Simulation summary

| Formula | Symmetry | System | Theory | Result |
|---|---|---|---|---|
| Al3B5N6As2 | Pmm2 | - | r2SCAN+D3(BJ) | formation energy -0.39 eV per atom |
| Ti4IrNi3 | R-3m | -0.8% biaxial strain in the (0001) plane | HSE03 | calculated band gap 0.00 eV |